First-principles data

Calculations on cubic NbSnTi2 (space group No. 225) with DFT-r2SCAN yield a calculated E_gap of 0.00 eV.